## gas-phase oxidative addition RhCp(CO) + HBr → RhHCpBr(CO)
ωB97X-D3(BJ) results
bromine–hydrogen distance across the broken bond in the product: 2.74 Å
MBO(Br···H) for the cleaved bond in the product: 0.00
interatomic distance R(Rh-Br) of the newly created bond in the product: 2.45 Å
Rh-Br Mayer BO (bond formed, product): 0.86
interatomic distance R(Rh-H) of the newly created bond in the product: 1.54 Å
Rh-H Mayer BO (bond formed, product): 0.85

## homogeneous gas reaction B(CH3)3 + Br → B(CH2)(CH3)2 + HBr (abstraction by Br)
ωB97X-D3(BJ) results
Br–H internuclear separation for the new bond in the second-listed product: 1.42 Å
Mayer bond index for the Br-H bond formed in the second product: 0.99
q(Br) (Hirshfeld, second product): -0.10 e